Simulation summary

interstitial Ga near a-SiO2 on a-InGaZnO4, model 2, depth of 2.3 Å in amorphous SiO2 from interface 2, 5 O neighbor(s) in charge state +3, 1 O neighbor(s) in charge state +1 by HSE (remark: one site in one model; one charge is only metastable; not converged with the cell's size; an unsure charge correction; its depth differs with its charge; this method missed its lab check; includes rebonding) -> 1D configuration coordinate offset ΔQ, charge states +3/+1 40.4 amu^½ Å